r2SCAN gives Rb$_{2}$SiS$_{3}$ (C2/m) a ρ of 2.72 g/cm³, an energy above the convex hull of competing phases of -39 meV per atom and a crystal binding energy relative to isolated atoms of 3.81 eV/atom.
r2SCAN+rVV10 predicts that (H3O)4AgHfF12 (P-1) has a ρ of 3.36 g/cm³, an energy above the convex hull of competing phases of 111 meV per atom and a crystal binding energy relative to isolated atoms of 3.74 eV/atom.
r2SCAN gives Ag2GaAlTe4 (I-4) a ρ of 5.56 g/cm³, an energy above the convex hull of competing phases of 1 meV per atom and a crystal binding energy relative to isolated atoms of 3.04 eV/atom.
r2SCAN gives Sc$_{2}$OsSn (P4/mmm) a ρ of 8.32 g/cm³, an energy above the convex hull of competing phases of 38 meV per atom, a crystal binding energy relative to isolated atoms of 5.44 eV/atom and a D(E$_{F}$) of 0.24 per eV per atom.
r2SCAN gives Ac$_{2}$SnTe (I4$_{1}$/amd) a ρ of 7.36 g/cm³, an energy above the convex hull of competing phases of -23 meV per atom, a crystal binding energy relative to isolated atoms of 4.54 eV/atom and a D(E$_{F}$) of 0.12 per eV per atom.
r2SCAN+rVV10 gives WTe$_{4}$Cl$_{6}$ (C2/c) a ρ of 4.60 g/cm³, an energy above the convex hull of competing phases of 5 meV per atom and a crystal binding energy relative to isolated atoms of 3.10 eV/atom.
Measurements on NbSe3 (monoclinic, Pm) find a density of 6.406 g/cm³. r2SCAN+D4 gives niobium triselenide (P2$_{1}$/m) a ρ of 6.23 g/cm³, an energy above the convex hull of competing phases of -16 meV per atom and a D(E$_{F}$) of 0.16 per eV per atom.
Experimentally, In2O3 (Ia-3) has a cohesive energy of 4.46 eV per atom (heats of formation). Experimentally, In2O3 (cubic, Tl2O3 type, Ia-3) has a density of 7.143 g/cm³. r2SCAN+rVV10 gives indium(III) oxide (Pnma) a ρ of 7.93 g/cm³, an energy above the convex hull of competing phases of 204 meV per atom and a crystal binding energy relative to isolated atoms of 4.47 eV/atom.
r2SCAN predicts that Ti$_{4}$WC$_{4}$N (R-3m) has a ρ of 7.25 g/cm³, an energy above the convex hull of competing phases of 51 meV per atom, a crystal binding energy relative to isolated atoms of 7.19 eV/atom and a D(E$_{F}$) of 0.33 per eV per atom.
r2SCAN gives Cu$_{2}$TiTe$_{3}$ (C2/m) a ρ of 6.51 g/cm³, an energy above the convex hull of competing phases of -20 meV per atom, a crystal binding energy relative to isolated atoms of 3.70 eV/atom and a D(E$_{F}$) of 0.03 per eV per atom.
r2SCAN predicts that NaLaFeH$_{6}$ (F-43m) has a ρ of 4.16 g/cm³, an energy above the convex hull of competing phases of -96 meV per atom and a crystal binding energy relative to isolated atoms of 3.13 eV/atom.
PBEsol gives Ti$_{3}$GaC$_{2}$ (P6$_{3}$/mmc) a ρ of 5.37 g/cm³, an energy above the convex hull of competing phases of -9 meV per atom and a D(E$_{F}$) of 0.30 per eV per atom.
r2SCAN predicts that orthorhombic chromium orthovanadate (Cmcm) has a ρ of 4.04 g/cm³, an energy above the convex hull of competing phases of -4 meV per atom and a crystal binding energy relative to isolated atoms of 5.75 eV/atom.
r2SCAN+rVV10 predicts that AgScO$_{2}$ (P6$_{3}$/mmc) has a ρ of 5.63 g/cm³, an energy above the convex hull of competing phases of -24 meV per atom and a crystal binding energy relative to isolated atoms of 5.80 eV/atom.
rev-vdW-DF2 predicts that LaPTe$_{4}$ (P-1) has a ρ of 5.73 g/cm³, an energy above the convex hull of competing phases of 217 meV per atom and a D(E$_{F}$) of 0.10 per eV per atom.
r2SCAN+U predicts that Li$_{2}$Mn$_{2}$Si$_{2}$O$_{7}$ (Ama2) has a ρ of 3.43 g/cm³ and an energy above the convex hull of competing phases of 32 meV per atom.
In experiments on SrCO3 (strontianite, Pnma), the density is 3.73 g/cm³. r2SCAN predicts that strontianite (strontium carbonate) (spin-restricted) has a ρ of 3.80 g/cm³ and a crystal binding energy relative to isolated atoms of 6.05 eV/atom.
r2SCAN+rVV10 predicts that EuRh3B (Pm-3m) has a ρ of 10.56 g/cm³, an energy above the convex hull of competing phases of 29 meV per atom, a crystal binding energy relative to isolated atoms of 5.77 eV/atom and a D(E$_{F}$) of 1.63 per eV per atom.
r2SCAN predicts that Sc$_{4}$ZrN$_{5}$ (I4/m) has a ρ of 4.93 g/cm³, an energy above the convex hull of competing phases of -1 meV per atom, a crystal binding energy relative to isolated atoms of 6.75 eV/atom and a D(E$_{F}$) of 0.15 per eV per atom.
r2SCAN+rVV10 predicts that ZnHfF6 (R-3) has a ρ of 5.58 g/cm³, an energy above the convex hull of competing phases of 29 meV per atom and a crystal binding energy relative to isolated atoms of 5.24 eV/atom.
r2SCAN predicts that La2Cu2In (P4/mbm) has a ρ of 7.11 g/cm³, an energy above the convex hull of competing phases of 7 meV per atom, a crystal binding energy relative to isolated atoms of 3.98 eV/atom and a D(E$_{F}$) of 0.69 per eV per atom.
r2SCAN+rVV10 predicts that CaSmAlO$_{4}$ (I4mm) has a ρ of 5.86 g/cm³ and an energy above the convex hull of competing phases of 9 meV per atom.
r2SCAN gives Cu$_{8}$As (Cmcm) a ρ of 8.95 g/cm³, an energy above the convex hull of competing phases of 36 meV per atom, a crystal binding energy relative to isolated atoms of 3.75 eV/atom and a D(E$_{F}$) of 0.29 per eV per atom.
r2SCAN+rVV10 gives CaCd$_{4}$Te$_{5}$ (P3m1) a ρ of 5.16 g/cm³, an energy above the convex hull of competing phases of 87 meV per atom and a crystal binding energy relative to isolated atoms of 2.72 eV/atom.
r2SCAN gives In4SeS5 (Imma) a ρ of 4.77 g/cm³, an energy above the convex hull of competing phases of -2 meV per atom and a crystal binding energy relative to isolated atoms of 3.45 eV/atom.
r2SCAN gives ErSbO4 (P-1) a ρ of 7.96 g/cm³ and an energy above the convex hull of competing phases of -89 meV per atom.
r2SCAN gives Cu$_{63}$Sn (Fm-3m) a ρ of 9.21 g/cm³, an energy above the convex hull of competing phases of 9 meV per atom, a crystal binding energy relative to isolated atoms of 3.88 eV/atom and a D(E$_{F}$) of 0.30 per eV per atom.
r2SCAN gives gamma-Cu$_{5}$Zn$_{8}$ a ρ of 8.37 g/cm³, an energy above the convex hull of competing phases of -13 meV per atom, a crystal binding energy relative to isolated atoms of 2.53 eV/atom and a D(E$_{F}$) of 0.15 per eV per atom.
r2SCAN gives CuGa$_{8}$(BF$_{4}$)$_{7}$F$_{4}$ (P1) a ρ of 2.99 g/cm³, an energy above the convex hull of competing phases of 120 meV per atom and a crystal binding energy relative to isolated atoms of 4.56 eV/atom.
r2SCAN+rVV10 predicts that Bi$_{3}$SbS$_{6}$ (P2$_{1}$/m) has a ρ of 6.24 g/cm³, an energy above the convex hull of competing phases of 3 meV per atom and a crystal binding energy relative to isolated atoms of 3.31 eV/atom.
r2SCAN gives LiHfSe$_{2}$ (P-3m1) a ρ of 7.20 g/cm³, an energy above the convex hull of competing phases of 13 meV per atom, a crystal binding energy relative to isolated atoms of 4.72 eV/atom and a D(E$_{F}$) of 0.34 per eV per atom.
r2SCAN+rVV10 gives K$_{2}$HfI$_{6}$ (C2/m) a ρ of 4.62 g/cm³, an energy above the convex hull of competing phases of 16 meV per atom and a crystal binding energy relative to isolated atoms of 3.26 eV/atom.